DFT results

Calculations on Ti4ZnGa11 (P4mm) with r²SCAN yield a net magnetization of 0.00 μB per atom.

Calculations on spinel Y2ZnSe4 with r²SCAN yield a net magnetization of 0.00 μB per atom.

With r²SCAN, we obtain for Lu2GeO5 (C2/c) a net magnetization of 0.00 μB per atom.

With r²SCAN, we obtain for Sc2PdGa8 (P4/mmm) a net magnetization of 0.00 μB per atom.

With PBE0, we obtain for Zr8Ge7OsO32 (C2) (remark: the magnetic order is undecided) a net magnetization of 0.04 μB per atom.

With rev-vdW-DF2, we obtain for TiTe5 (Cmcm) a net magnetization of 0.00 μB per atom.

With r2SCAN+rVV10, we obtain for Pd2AuBi (Pmma) a net magnetization of 0.00 μB per atom.

With r2SCAN+rVV10, we obtain for CsMo6Te7 (R-3) a net magnetization of 0.00 μB per atom.

Calculations on Be5Te3Se2 (C2) with r2SCAN+rVV10 yield a net magnetization of 0.00 μB per atom.

Calculations on YSc15Ge32 (Cm) with r²SCAN yield a net magnetization of 0.00 μB per atom.

Calculations on Ta3Co5 (R-3m) with r²SCAN yield a net magnetization of 0.99 μB per atom.

Calculations on NdIr2Zn9 (I41/amd) with r²SCAN (remark: 4f moments left out) yield a net magnetization of 0.00 μB per atom.